First-principles data

Calculations on Zn2SnAs3 (zinc tin arsenide) (Cm) (ordered, space group Imm2) with DFT (LDA) (remark: doubtful: it includes the strain energy of another functional's geometry) yield an energy relative to the Cc ordering of 0.812 meV atom⁻¹.
Calculations on Mg3S2Se (Cm) with DFT (r2SCAN) yield an energy relative to the Cc ordering of 2.612 meV atom⁻¹.
With DFT (r2SCAN), we obtain for MgCd2Te3 (magnesium cadmium telluride) (Cm) (ordered, space group Cm) an energy relative to the Cc ordering of 0.044 meV atom⁻¹.
With PET-OMat-S (machine-learned potential), we obtain for Ni2GaS3 (nickel gallium sulfide) (Cm) (ordered, space group Imm2) an energy relative to the Cc ordering of 0.909 meV atom⁻¹.
With WC, we obtain for MgHg2S3 (magnesium mercury sulfide) (Cm) (ordered, space group Imm2) (remark: doubtful: it includes the strain energy of another functional's geometry) an energy relative to the Cc ordering of -0.231 meV atom⁻¹.
Calculations on Cu2SiS3 (Imm2) with hybrid DFT (HSE06) (remark: doubtful: it includes the strain energy of another functional's geometry) yield an energy relative to the Cc ordering of 15.78 meV atom⁻¹.
With rSCAN, we obtain for Cu2SiSe3 (Cm) (ordered, space group Cm) (remark: doubtful: it includes the strain energy of another functional's geometry) an energy relative to the Cc ordering of 103.2 meV atom⁻¹.